Simulation summary

crystal; symmetry; functional; remark; result; experiment
YFeTeO6; #163; hybrid DFT (HSE06); -; "ε_∞ 3.85; refr. index 1.96; optical anisotropy Δn 0.164; below-bandgap Fresnel reflectance 0.106; electronic dipole polarizability 13.0 Å³ per formula unit"; -
Ca2InGaS5; #36; hybrid DFT (HSE06); -; "ε_∞ 5.56; refr. index 2.36; optical anisotropy Δn 0.072; below-bandgap Fresnel reflectance 0.164; electronic dipole polarizability 28.0 Å³ per formula unit"; -
MgMnO3; #148; hybrid DFT (HSE06); -; "ε_∞ 4.97; refr. index 2.23; optical anisotropy Δn 0.328; below-bandgap Fresnel reflectance 0.145; electronic dipole polarizability 6.57 Å³ per formula unit"; -
Sr2CaAs2; #72; hybrid DFT (HSE06); -; "ε_∞ 6.86; refr. index 2.62; optical anisotropy Δn 0.131; below-bandgap Fresnel reflectance 0.200; electronic dipole polarizability 25.1 Å³ per formula unit"; -
Ba4FeTaO8; #65; hybrid DFT (HSE06); -; "ε_∞ 4.19; refr. index 2.05; optical anisotropy Δn 0.016; below-bandgap Fresnel reflectance 0.118; electronic dipole polarizability 27.3 Å³ per formula unit"; -
geikielite (MgTiO3); -; hybrid DFT (HSE06); -; "ε_∞ 4.12; refr. index 2.03; optical anisotropy Δn 0.236; below-bandgap Fresnel reflectance 0.115; electronic dipole polarizability 6.22 Å³ per formula unit"; refractive index = 2.19 (geikielite (hexagonal), mean index)
melilite-type K2CoV2O7; -; r2SCAN+U and HSE06; -; "ε_∞ 2.98; ionic dielectric constant ε_ion 3.50; refr. index 1.73; optical anisotropy Δn 0.188; below-bandgap Fresnel reflectance 0.071; electronic dipole polarizability 18.9 Å³ per formula unit"; -
Bi3ScS6; #148; r2SCAN and r2SCAN+rVV10; -; "ε_∞ 9.50; ionic dielectric constant ε_ion 23.9; refr. index 3.08; optical anisotropy Δn 0.198; below-bandgap Fresnel reflectance 0.260; electronic dipole polarizability 46.0 Å³ per formula unit"; -
BaGa2GeO6; #15; DFT (r2SCAN); has imaginary modes; "ε_∞ 3.17; refr. index 1.78; optical anisotropy Δn 0.107; below-bandgap Fresnel reflectance 0.079; electronic dipole polarizability 15.3 Å³ per formula unit; largest ω_LO among the polar modes 917 1/cm"; -
Ba2ZnS3; #62; hybrid DFT (HSE06); -; "ε_∞ 4.85; refr. index 2.20; optical anisotropy Δn 0.058; below-bandgap Fresnel reflectance 0.141; electronic dipole polarizability 21.2 Å³ per formula unit"; -
ZnSnO3; #62; DFT (r2SCAN); has imaginary modes; "ε_∞ 4.47; refr. index 2.12; optical anisotropy Δn 0.021; below-bandgap Fresnel reflectance 0.128; electronic dipole polarizability 7.04 Å³ per formula unit; largest ω_LO among the polar modes 736 1/cm"; -
GePN3; P21; hybrid DFT (HSE06); -; "ε_∞ 4.18; refr. index 2.04; optical anisotropy Δn 0.130; below-bandgap Fresnel reflectance 0.118; electronic dipole polarizability 7.34 Å³ per formula unit"; -
Sm2SCl4; #15; DFT (r2SCAN); -; "ε_∞ 4.24; ionic dielectric constant ε_ion 7.60; refr. index 2.06; optical anisotropy Δn 0.075; below-bandgap Fresnel reflectance 0.120; electronic dipole polarizability 21.2 Å³ per formula unit"; -
SrBi2Al2O7; R32; hybrid DFT (HSE06); -; "ε_∞ 3.30; refr. index 1.82; optical anisotropy Δn 0.138; below-bandgap Fresnel reflectance 0.084; electronic dipole polarizability 20.6 Å³ per formula unit"; -
SnMoO4; #109; r2SCAN+U and HSE06; -; "ε_∞ 6.30; ionic dielectric constant ε_ion 11.2; refr. index 2.51; optical anisotropy Δn 0.160; below-bandgap Fresnel reflectance 0.185; electronic dipole polarizability 10.8 Å³ per formula unit"; -
WO3; #14; hybrid DFT (HSE06); -; "ε_∞ 4.80; refr. index 2.19; optical anisotropy Δn 0.226; below-bandgap Fresnel reflectance 0.139; electronic dipole polarizability 7.31 Å³ per formula unit"; WO3 (phase not stated): electronic permittivity = 5 (298 K, evaporated film), refractive index = 2 (at 2000 nm, thin-film databook value)
Ba2YCoO5; #14; r2SCAN+U and HSE06; -; "ε_∞ 4.00; ionic dielectric constant ε_ion 16.9; refr. index 2.00; optical anisotropy Δn 0.083; below-bandgap Fresnel reflectance 0.111; electronic dipole polarizability 17.8 Å³ per formula unit"; -
U3O8(OH)2; #2; hybrid DFT (HSE06); -; "ε_∞ 3.57; refr. index 1.89; optical anisotropy Δn 0.138; below-bandgap Fresnel reflectance 0.095; electronic dipole polarizability 23.8 Å³ per formula unit"; -
Ba2HfO4; #55; DFT (r2SCAN); has imaginary modes; "ε_∞ 4.05; refr. index 2.01; optical anisotropy Δn 0.071; below-bandgap Fresnel reflectance 0.113; electronic dipole polarizability 14.2 Å³ per formula unit; largest ω_LO among the polar modes 580 1/cm"; -
Mg3MoO6; #146; DFT (r2SCAN); -; "ε_∞ 4.25; ionic dielectric constant ε_ion 13.0; refr. index 2.06; optical anisotropy Δn 0.023; below-bandgap Fresnel reflectance 0.120; electronic dipole polarizability 13.0 Å³ per formula unit"; -
Ag2IF·H2O; #4; r2SCAN and r2SCAN+rVV10; -; "ε_∞ 4.56; ionic dielectric constant ε_ion 4.12; refr. index 2.13; optical anisotropy Δn 0.378; below-bandgap Fresnel reflectance 0.131; electronic dipole polarizability 14.2 Å³ per formula unit"; -
KMnSb; P4/nmm; hybrid DFT (HSE06); -; "ε_∞ 7.14; refr. index 2.67; optical anisotropy Δn 0.468; below-bandgap Fresnel reflectance 0.207; electronic dipole polarizability 13.9 Å³ per formula unit"; -
CdC2H3PO3·H2O; #31; hybrid DFT (HSE06); -; "ε_∞ 2.72; refr. index 1.65; optical anisotropy Δn 0.100; below-bandgap Fresnel reflectance 0.060; electronic dipole polarizability 11.3 Å³ per formula unit"; -
NaScS2; #166; DFT (r2SCAN); -; "ε_∞ 5.47; ionic dielectric constant ε_ion 8.78; refr. index 2.34; optical anisotropy Δn 0.405; below-bandgap Fresnel reflectance 0.161; electronic dipole polarizability 11.5 Å³ per formula unit"; -